First-principles data

1. O vacancy with added 2 H near the interface of SiO2 on Si(001) (model 3), a-SiO₂ side of interface 1, d = 1.8 Å: HSE06 hybrid DFT (remark: one site in one model; one charge is only metastable; the passivant doesn't stay bonded at the defect; its depth differs with its charge; this method missed its lab check) transition level above valence band of Si (+2/0) -1.11 eV, transition level above valence band of Si (+1/0) -2.83 eV
2. an O vacancy with added 2 H near the interface of HfO2/SiO2 on Si(001) (model 2), 0.0 Å into the Si from interface 1, the upper (001) face of Si against SiO2: HISS (remark: one site in one model; a metastable level in HSE06; the same calculation in HSE06 missed its lab check) transition level above valence band of Si (+2/+1) 0.62 eV